Simulation summary

m-hafnium dioxide, tungsten-hydrogen pair (W(Hf)–H(i)), charge +1, spin 1, about C1 symmetry, nucleus: Hf with 7 O at 2.03 to 2.27 Å, 3.45 Å from the atom with the most spin
functional: hybrid DFT (HSE06)
remark: hardly checked against measurements for such a metal; the isotropic part lacks core polarization
principal ¹⁷⁷Hf hyperfine value (smallest in size): 5.15 MHz
principal ¹⁷⁷Hf hyperfine value (middle in size): 5.57 MHz
principal ¹⁷⁷Hf hyperfine value (largest in size): 6.13 MHz